Calculated properties

| crystal | space group | case | method | remark | substitution energy [eV] |
|---|---|---|---|---|---|
| Cd7Se3Te4 | R3m | As_{Te} center (site 1 of 4), 1/12 substitution | SevenNet-l3i5 (machine-learned potential) | - | 1.02 |
| HfZrNb2N4 | P3m1 | Bi substituting for Nb (site 1 of 2), 1 in 8 | r2SCAN+SOC | doubtful: it includes the strain energy of another functional's geometry | 6.92 |
| Cd2Mg2Se3Te | C2 | S_{Se} center (site 2 of 2), 1/12 substitution | hybrid DFT (HSE06) | doubtful: it includes the strain energy of another functional's geometry | -0.04 |
| NbBaP2O8 | C2/m | S_{O} center (site 2 of 3), 1/24 substitution | DFT (r2SCAN) | - | 2.87 |
| YCuO3 | Pbcm | S substituting for O (next to 2 Cu), 1 in 24 | TM | doubtful: it includes the strain energy of another functional's geometry | 2.22 |
| MgSnSb2 | I-42d | Ca substituting for Mg, 1 in 10 | optB86b-vdW | doubtful: it includes the strain energy of another functional's geometry | -0.37 |
| NbSc3O | R-3m | Bi_{Nb} center, 1/7 substitution | hybrid DFT (HSE06) | - | -3.59 |
| Ba2BiTaO6 | R-3 | Ru substituting for Ta, 1 in 4 | DFT (PBEsol) | - | 7.20 |
| Ga2AlB2P5 | Cm | Cd substituting for Ga (site 2 of 2), 1 in 10 | DFT (PBEsol) | - | 1.37 |
| alpha-yttrium dicarbide | - | Se_{C} center, 1/16 substitution | DFT (r2SCAN) | - | 1.53 |
| Rb2PdO2 | Cmc21 | Ba substituting for Rb (4-fold site), 1 in 12 | DFT (r2SCAN) | - | -0.94 |
| ScCs2Cl5 | P4/mmm | I_{Cl} center (6-fold site), 1/20 substitution | hybrid DFT (HSE06) | doubtful: it includes the strain energy of another functional's geometry | 1.48 |
| BaCaZnSb2 | Cmc21 | Bi substituting for Sb (8-fold site), 1 in 12 | DFT (LDA) | doubtful: it includes the strain energy of another functional's geometry | 0.39 |
| GaRh2YSi | P4/nmm | Hf_{Y} center, 1/8 substitution | DFT (PBEsol) | doubtful | 0.85 |
| Al2SiO5 | Pnnm | Hg_{Al} center (5-fold site), 1/8 substitution | DFT (r2SCAN) | - | 9.97 |
| Ga5InSr3Ba2 | P-6m2 | Zn_{Ga} center (3-fold site), 1/20 substitution | DFT (PBEsol) | - | 0.51 |
| Tl2ReCl6 | Fm-3m | Cd substituting for Tl, 1 in 8 | DFT (r2SCAN) | not the ground state; doubtful: the cell's symmetry or starting geometry may have kept it from a lower structure | 1.80 |
| Ca3SiO | Imma | Bi_{Si} center, 1/8 substitution | N12 | doubtful | -0.74 |
| Ag5Pt5Sr2 | Pmmm | Au_{Pt} center (next to 5 Ag and 3 Pt), 1/10 substitution | DFT (LDA) | doubtful: it includes the strain energy of another functional's geometry | -0.02 |
| GaPt2Sc2 | Immm | Si_{Ga} center, 1/6 substitution | vdW-DF3-opt2 | - | -0.02 |
| BaCu3O4 | Cmmm | As substituting for Cu (site 2 of 2), 1 in 12 | DFT (r2SCAN) | - | -0.24 |
| Pt4BaSi4 | I4/m | La_{Ba} center, 1/4 substitution | PET-MAD-S 1.6 (machine-learned potential) | - | -0.15 |
| Al2Ag2Co | R3m | Ni_{Co} center, 1/7 substitution | DFT (r2SCAN) | - | -0.32 |
| chalcopyrite copper aluminum telluride | - | Mo_{Al} center, 1/8 substitution | DFT (PBEsol) | doubtful | 3.06 |